ordered Hf0.5Zr0.5S2 (P-1, triclinic)
functional: r²SCAN+D3(BJ)
E_f: -1.88 eV/atom

BaLa3As3S (P-6m2, hexagonal)
functional: PBE
cell length a: 5.221 angstrom
unit cell dimension c: 11.96 angstrom
density: 4.769 g/cm³
mean nearest-neighbor separation: 2.984 angstrom